DFT results

Br₅CuI (space group P1̄) by r²SCAN+rVV10 -> calculated least direct gap 0.52 eV, calculated band gap with spin-orbit coupling 0.41 eV
As₂IrRuSr (space group I4̄m2) by DFT-r2SCAN -> interband ε2 (3 eV) 11, interband ε2 (5 eV) 7.5
C17H12BrF5N2 (space group P1) by r²SCAN+rVV10 -> energy above hull 337 meV/atom, cohesive energy 5.01 eV/atom, density 1.82 g/cm³
Ca₅Sn₃ (space group I4/mcm) by DFT-r2SCAN -> resistivity times mean free path along worst axis 162 ×10⁻¹⁶ Ω m²
F₆Ni₃O₆Sb₄ (space group I4̄3m) by r²SCAN+U -> electron density of states mass 0.86 m_e, effective density of conduction states at 300 K 2e+19 per cm³, distance to the next conduction band of its spin 0.00 eV, hole mass 12 m_e, hole density of states mass 17 m_e, effective density of valence states at 300 K 1.7e+21 per cm³
Ga₄NiPtSc₂ (space group Amm2) by DFT-r2SCAN -> resistivity times mean free path along worst axis 25.7 ×10⁻¹⁶ Ω m²
Ge₃Sc₈SiTe₄ (space group R3̄m) by DFT-HSE06 -> calculated band gap 0.00 eV
GaAlBi2 (space group R3m) by r²SCAN+rVV10 -> reflectance (450 nm) 39 %, reflectance (550 nm) 40 %, reflectance (633 nm) 43 %, reflectance (650 nm) 44 %
AsNi₂O₆Zn (space group P1) by r²SCAN+U shifted to the HSE06 gap -> calculated onset above band gap 0.04 eV, onset of direct absorption at 10 per μm 2.23 eV, direct absorption at 589 nm 0.00 per μm, efficiency of an ideal solar cell 0.5 μm thick by direct absorption 18.4 %
Co₂Pt₃Zn (space group P4/mmm) by DFT-r2SCAN -> log moment slope with log volume 0.28, hydrostatic bulk modulus 215 GPa
Au₂Bi₂PtSn₂ (space group C2/m) by DFT-r2SCAN -> colour CIELAB (L*) 89, colour CIELAB (a*) 2, colour CIELAB (b*) 1, colour CIELAB (C*) 2
CFLa₂ (space group R3m) by DFT-r2SCAN -> plasma frequency 3.53 eV, rms Fermi velocity 4.59 ×10⁵ m/s, resistivity times mean free path 18.9 ×10⁻¹⁶ Ω m², lowest plasma frequency 1.51 eV, highest plasma frequency 4.19 eV, resistivity times mean free path along best axis 13.4 ×10⁻¹⁶ Ω m²
BaMnO₈S₂ (space group R3̄) by r²SCAN+U shifted to the HSE06 gap -> refractive index at long wavelengths 1.68, electronic permittivity 2.81, refractive index at 589 nm 1.69, birefringence at long wavelengths 0.016, birefringence at 589 nm 0.016, Abbe number 74
AcAgF₄ (space group P4/mmm) by DFT-r2SCAN -> mean Bader basin volume (Ag) 19.7 Å³, mean Bader basin volume (Ac) 21.3 Å³, mean Bader basin volume (F) 14.8 Å³
Ga2SiSe (space group I-42d) by DFT-r2SCAN -> energy of formation -0.31 eV/atom
MoSi2-type Al₂Os by DFT-r2SCAN -> elastic constant (C11) 359 GPa, elastic constant (C12) 132 GPa, elastic constant (C13) 126 GPa, elastic constant (C33) 365 GPa, elastic constant (C44) 204 GPa, elastic constant (C66) 170 GPa